Computed values

We ran r²SCAN with independent particles and HSE06's gap, at 193 nm on calcite-type AlBO3 (space group No. 167) (gap: HSE06, wavelength: 193, thickness: 500) and found that its refractive index n at 193 nm (below the direct band gap) is 1.85 and its birefringence at 193 nm (if below the direct band gap) is 0.091.

When Al2Na3O12P3 (space group No. 15) (gap: G0W0, wavelength: 193, thickness: 500) is calculated with r²SCAN with independent particles and G0W0's gap, at 193 nm, the refractive index n at 193 nm (below the direct band gap) is 1.59 and the birefringence at 193 nm (if below the direct band gap) is 0.006.